{"formula": "Ba2HOAt", "sg": "C2/m", "case": "T/K = 300", "xc": "r2SCAN+rVV10", "median speed (heat carriers along the best direction) [km/s]": 1.1, "median lifetime (heat carriers along the best direction) [ps]": 6.9}